Simulation summary

Compound & Space group & Case & Theory & Remark & Electron spin dipole-dipole part of the fine-structure parameter D [MHz] & Magnitude of the spin-spin contribution to the fine-structure parameter E [MHz] \\
\hline
beta-Ga2O3 & C2/m & Li on Ga's site next to N on O's site, charge +1, spin 1, on the Ga site with 4 O at a mean 1.84 Å and the O site with 3 Ga at a mean 1.91 Å, about C1 symmetry & PBEsol on HSE06 geometries & such values missed their lab check; not corrected for spin contamination; values under 150 MHz may be the supercell's & 32884 & 140 \\
3C-SiC & - & substitutional zinc on the silicon site, 3C polytype, charge 0, spin 1, about C3v symmetry & HSE06 & such values missed their lab check; not corrected for spin contamination & 1897 & 0.00 \\
3C-GaP & - & substitutional sulfur on the phosphorus site complexed with a gallium monovacancy, charge 0, spin 1, about C3v symmetry & r²SCAN on HSE06 geometries & such values missed their lab check; not corrected for spin contamination & 828 & 0.00 \\